Calculated properties

initially bare Ru(10-10), after adsorbing 17.4 Br per nm², removal of one surface atom as RuBr3(g), 0.92 nm² cell / r²SCAN+rVV10 (remark: not checked against measurements; a lower structure may exist; a rebuilt layer, which a real surface needn't reach; an upper bound; its electronic state is in doubt) / removal energy at the easiest site found, with any ligands taken from the surface 2.61 eV
initially bare W(110), after adsorbing 7.1 Br per nm², removal of one surface atom as WBr4(g), 0.85 nm² cell / r²SCAN+rVV10 (remark: not checked against measurements; an upper bound) / removal energy at the easiest site found, with any ligands taken from the surface 9.91 eV
GaN(10-10) with F singly capping each top Ga and H singly capping each top N, after replacing 3.0 N per nm² with 3 F each, removal of one surface atom as GaF3(g), 0.99 nm² surface cell / rev-vdW-DF2//r²SCAN+rVV10 (remark: not checked against measurements; a rebuilt layer, which a real surface needn't reach; an upper bound) / removal energy at the easiest site found, with any ligands taken from the surface 2.32 eV
initially clean, siloxane-terminated α-quartz SiO2(0001) surface after adsorption of 7.0 HBr molecules per nm², removal of one surface atom as SiBr4(g), 1.44 nm² surface cell / rev-vdW-DF2//r²SCAN+rVV10 (remark: not checked against measurements; a rebuilt layer, which a real surface needn't reach; an upper bound) / removal energy at the easiest site found, with any ligands taken from the surface 5.47 eV